Calculated properties

TASK on r²SCAN+rVV10 geometries gives 2H-WSe2 (space group P63/mmc) with Tc replacing 4.17% of the W atoms (6.7×10²⁰ cm⁻³) (bulk, supercell with neutral dopants, fixed undoped r2SCAN+rVV10 lattice, Wyckoff site symmetry mm2, spin-orbit coupling omitted) (remark: not checked against measurements; another form is close in energy, and other methods may prefer it; the conduction band edge is ill-defined) a shift on doping of the fourth-lowest level into which the conduction band edge splits (minority spin) of 0.115 eV and a spectral weight of the fourth-lowest level into which the conduction band edge splits (minority spin) of 18 %. HSE06 ΔSCF on r²SCAN+rVV10 geometries predicts that a surface Hf atom (bonded to 6 O, and to Cl of the adsorbate; 1.8 Å below the adsorbate-free surface's top heavy atom) beside intact adsorbed SiMe2Cl2 on hydroxyl-covered monoclinic HfO2(-111) with OH densities of 2.3 nm⁻² (terminal) and 2.3 nm⁻² (bridging) (coverage = 0.76/nm2) (remark: its lab check passed, but had no case like this; partly dissociated, with a bond stretched by over 18%; at best metastable, as a reacted form is lower; less sure for a transition metal in a compound) has a Hf 4f7/2 relative binding energy (substrate line set to zero) of 0.09 eV. HSE06 ΔSCF gives a Si atom (bonded to 1 H at 1.52 Å and 4 O at 1.70 to 1.72 Å; bonded to the added H; 5.4 Å into the amorphous SiO2 from the interface) at interstitial H (charge -1; 5.1 Å into the amorphous SiO2 from the interface) in a stack of SiO2 on (001) silicon under 1.5% in-plane biaxial compression (remark: atoms' shifts narrowly missed their lab check; one small model of the interface; the frozen core made Si's shifts 12% too large in test molecules; includes this model's interface dipole) a Si 2p core-level binding-energy shift ΔEB from the average peak position inside the pristine silicon of 2.10 eV. r2SCAN meta-GGA gives fcc Au Σ11 (113)[1-10] symmetric tilt grain boundary containing Cl solute (solute at its minimum-energy site, area per solute 0.71 nm²) a nearest Au neighbor distance of the Cl solute of 2.54 Å, a Bader charge on the Cl solute atom of -0.44 e and a Voronoi volume VV of solute Cl of 20.0 Å3. DD-PBE0 on HSE06 geometries predicts that the complex formed by silicon-site germanium and silicon-site vanadium in 4H-SiC (4H polytype, charge 0, spin 1/2, on the hexagonal site of Si and the quasi-cubic site of Si, about Cs symmetry, nucleus: Si with 4 C at 1.86 to 1.90 Å, 3.15 Å from the atom with the most spin, mean of 2 alike) (remark: the isotropic part lacks core polarization) has an isotropic ²⁹Si hyperfine parameter A_iso of -27.5 MHz and a ²⁹Si anisotropic hyperfine parameter b (with A∥ = a + 2b) of -1.72 MHz. harmonic transition-state theory on optB88-vdW//rev-vdW-DF2 predicts that RuO4(ads) → RuO3(ads) + O(ads) on Ru(10-15) at a NH precoverage of 8.9 nm⁻² (slab area 1.35 × 10⁻¹⁴ cm² per cell) (remark: the same calculation in rev-vdW-DF2 missed its lab check on clean surfaces' barriers; the layer rearranges into a higher form than its reference, and a lower one may exist; no saddle, as the path falls straight to the products; may be too fast, as any rise to the separated fragments isn't counted; further bonds break past the saddle) has a log10 k_fwd (s⁻¹) at 200 °C of 8.8, a log10 k_fwd (s⁻¹) at 300 °C of 9.4, a log10 k_fwd (s⁻¹) at 400 °C of 9.9 and a log10 of the unblocked reaction probability per gas-surface encounter at 300 °C (no blocking by the layer) of 0.0. optB88-vdW//rev-vdW-DF2 predicts that SiH2CH3 adsorbed on Si-terminated tetragonal WSi2(112) precovered with 14.5 Si per nm² (1.24 nm² cell) (remark: the same calculation in rev-vdW-DF2 missed its lab check on clean surfaces; the search may have missed a lower arrangement of the layer) has a formation energy E_f with respect to gaseous CH4, SiH4 and H2 of -0.77 eV. r²SCAN+rVV10 gives the band of the antisymmetric Al-O stretch of O bonded to three Al and Mo (the higher in wavenumber of 2 such; one mode per cell) at the reacting site after the step MoF6 → MoF5* + F* on clean α-Al2O3(0001) surface (computational cell 1.4 nm² in area) (remark: not checked against measurements; the product may have lower forms) an IR intensity per cell from the dynamic dipole normal to the surface of 2.9 km/mol. HSE06 ΔSCF on r²SCAN+rVV10 geometries predicts that an O atom (in FeHO; bonded to H and Fe; accepting an H bond from O) of the adsorbed product of the step O-Fe(C5H5)* + H2O → O-Fe(OH)* + CpH (earlier: FeCp2 binds at O-H and loses Cp as CpH) on OH-terminated α-cristobalite SiO2(101) bearing 4.9 single Si–OH groups per square nanometer (coverage = 0.61/nm2) (remark: its lab check passed, but had no case like this; the product may have lower forms) has a binding energy Eb of the oxygen 1s level with respect to the vacuum level of the surface without adsorbates (calibrated to one measured line) of 537.04 eV and an O 1s relative binding energy (substrate line set to zero) of -0.91 eV. r²SCAN+rVV10 gives the reaction HF(g) → F(surface) + 1/2 H2(g) on initially bare Ir(100), after adsorbing 6.8 F per nm² (1.18 nm² cell) (remark: this method missed its lab check) a mean energy of reaction for building up this coverage from zero of -0.18 eV. a mean-field microkinetic model on RPBE//rev-vdW-DF2 (worse than guessing on published processes) gives thermal ALD of RuAl on Al/Ru-terminated RuAl(110) from Ru(acac)2(CO)2, then AlH3(N(CH3)3) (doses: 10 Pa for 2 s then 100 Pa for 10 s, with 5 s purges, acac: acetylacetonate) (remark: this model missed its lab check; the model has no sink for the precursor's carbon, so any that stays limits growth; the cycles deposit an excess of the co-reactant's metal, with solid C favoured; the co-reactant alone keeps depositing its own metal) a net Al loading per cycle at T = 300 °C of 1.2e+07 atoms/nm², a net Ru loading per cycle at T = 300 °C of 0.00 atoms/nm², a net Al loading per cycle at T = 400 °C of 1.1e+07 atoms/nm² and a net Ru loading per cycle at T = 400 °C of 0.00 atoms/nm². HSE06 on r²SCAN geometries predicts that AlP:C (F-43m, N_C = 7.6×10²⁰ cm⁻³, 3.12% of P sites) (periodically repeated neutral dopants, lattice constants fixed at the undoped r2SCAN values, no SOC) (remark: not checked against measurements) has a valence band maximum minus Fermi energy for the pristine crystal with an equal number of holes in the rigid-band picture of 0.134 eV and a rigid-band density of states at the Fermi level of the undoped host at the same hole concentration of 8.2e+21 per eV per cm³.